Within r2SCAN, ordered NiSi$_{0.25}$Ge$_{0.75}$ (space group Pm, monoclinic) ((001)-plane biaxial strain: -2%) is found to have a longest Ni bond length in the first coordination shell of 2.880 Å and an out-of-plane strain ε$_{⊥}$ for the (001) orientation of 2.167 %.
Within PBE, CoNiSi$_{2}$ (space group P2$_{1}$, monoclinic) (+3% axial strain in the [001] direction) is found to have a longest Ni bond length in the first coordination shell of 2.831 Å and a mean transverse strain ε$_{trans}$ of -0.950 %.